Simulation summary

crystal & space group & system & theory & remark & result \\
\hline
Ba2La2CoTe2O12 & R-3 & (01-15) surface, ending in O (out of TeO3) over LaO2, Ba, O, TeO2 (out of TeO3), Co, TeO3, O, Ba, LaO2, LaO2, Ba, O, TeO3 and Co & r2SCAN+U & - & specific surface energy 1.4 J/m2 \\
ordered Hf$_{0.5}$Zr$_{0.5}$O$_2$ & Pc & Al$_\text{Hf}$–Si$_\text{Hf}$ pair, ordered mixed crystal & DFT-r2SCAN & - & E$_b$ (positive = bound) for Al$_\text{Hf}^{0}$ + Si$_\text{Hf}^{0}$ → (Al$_\text{Hf}$–Si$_\text{Hf}$)$^{0}$ 0.75 eV; E$_b$ (positive = bound) for Al$_\text{Hf}^{-1}$ + Si$_\text{Hf}^{0}$ → (Al$_\text{Hf}$–Si$_\text{Hf}$)$^{-1}$ 0.78 eV \\
AgMg$_2$GaS$_4$ & I-42m & Ag$_\text{Mg}$ center & DFT-HSE06 & - & ε(+1/0) − E$_v$ 0.14 eV; E$_c$ − ε(+1/0) 3.13 eV; ε(0/-1) − E$_v$ 0.82 eV; E$_c$ − ε(0/-1) 2.45 eV \\
Hf2Pd2AlSb & I-42d & Hf vacancy, in the growth that favours it most & r2SCAN with HSE06 band edges & further charges may be stable & formation energy (charge 0, Fermi level at VBM) 3.90 eV; formation energy (charge -1, Fermi level at VBM) 4.16 eV; formation energy (charge -2, Fermi level at VBM) 4.38 eV; formation energy (charge -3, Fermi level at VBM) 4.95 eV; formation energy (charge -4, Fermi level at VBM) 5.70 eV \\